First-principles data

- Bi2HgO6Ti [#146]: DFT-HSE06 net magnetic moment 0.00 μB per atom
- Ba3Ti2Tc2O11 [Cmm2]: DFT-r2SCAN net magnetic moment 0.00 μB per atom
- F3FeNa4O2 [#164]: r2SCAN+U net magnetic moment 0.50 μB per atom
- Cl5CoCs3 [#140]: DFT-PBE net magnetic moment 0.33 μB per atom
- Au2O2Sr [#141]: DFT-PBE net magnetic moment 0.00 μB per atom
- CrHO4V [#4]: r2SCAN+U+rVV10 net magnetic moment 0.57 μB per atom
- F6PbRb2 [#63]: r2SCAN+rVV10 net magnetic moment 0.00 μB per atom
- AgCrF5 [C2/c]: DFT-r2SCAN net magnetic moment 0.57 μB per atom